With r2SCAN, we obtain for ordered Na0.75Li0.25H3Si2O6 [P1] an εs of 5.

Calculations on CaCdC4N4S4 [C2] with PBEsol yield an εs of 6.

Calculations on Ca3SO5 [Imm2] with PBEsol yield an εs of 11.

Calculations on Mg2ZnS2Se [Cmc2_1] with PBEsol yield an εs of 8.

With PBEsol, we obtain for BeZn2Te2Se [Cm] an εs of 10.

With PBEsol, we obtain for Pb2CN2BrCl [Cm] an εs of 23.

With PBEsol, we obtain for Zn2PAt [I-42d] (remark: doubtful) an εs of 14.

With PBEsol, we obtain for ScInO3 [R-3] an εs of 14.

With PBEsol, we obtain for Ba2H2Br3Cl [Pm] an εs of 9.

With PBEsol, we obtain for Zn3Sb2O6 [P2_1/c] an εs of 10.

With r2SCAN+D3(BJ), we obtain for titanium orthosilicate (TiSiO4) [F-43m] an εs of 5. Measurements on Ti0.5Si0.5O2 (alloy) find a static permittivity of 23 (sol-gel film calcined at 600 C, 0.5 kHz to 13 MHz, approximate).

With PBEsol, we obtain for Mg3HfZr2N6 [C2/m] an εs of 46.

Calculations on RbCdInBr6 [P312] with PBEsol yield an εs of 7.

Calculations on ordered Sn0.5Si0.5O2 [C222_1] with PBEsol yield an εs of 5.

Calculations on Ba2CaAl2P4 [C2/m] with r2SCAN+D4 (remark: doubtful) yield an εs of 16.

With PBEsol, we obtain for ordered Zr0.75Ti0.25O2 [Immm] an εs of 71.

With PBEsol, we obtain for MgPtO3 [R3c] (remark: doubtful) an εs of 12.

Calculations on K2TeBr4 [I4/mmm] with PBEsol yield an εs of 8.

With PBEsol, we obtain for Al3Ga3P5As [P1] an εs of 12.

With PBEsol, we obtain for K4Li3AgSe4 [I-42m] an εs of 9.

With PBEsol, we obtain for zirconium tungstate (ZrW2O8) [C2/m] an εs of 15.

With PBEsol, we obtain for MgZn5Ge3O12 [P1] an εs of 8.

Calculations on Au2AsPO8 [P-4] with PBEsol yield an εs of 7.

Calculations on NaLi2Nb3Rh3In3 [Imm2] with PBEsol (remark: doubtful) yield an εs of 42.

Calculations on K4LiAg3Se4 [I-42m] with PBEsol (remark: doubtful) yield an εs of 12.

With PBEsol, we obtain for ordered InGa0.5Al0.5O3 [R-3] an εs of 23.

Calculations on Lu3Te2SeH3 [R32] with PBEsol yield an εs of 17.

Calculations on PoGa2Se4 [I4/m] with PBEsol yield an εs of 16.

Calculations on Na2Li4W3O12 [P-1] with PBEsol yield an εs of 5.

Calculations on ordered SrSi0.5Ge0.5H6 [R-3m] with PBEsol yield an εs of 13.

With PBEsol, we obtain for potassium germyl (KGeH3) [P2_1/m] an εs of 8.

Calculations on BaSb2B2O7 [R32] with PBEsol yield an εs of 18.